Computed values

CsCuCo2Cl6 (space group C2/c) by r²SCAN+U+rVV10 → mean Bader basin volume V_Bader of Cs 36.5 Å³, mean Bader basin volume V_Bader of Cu 14.4 Å³, mean Bader basin volume V_Bader of Co 12.2 Å³, mean Bader basin volume V_Bader of Cl 28.9 Å³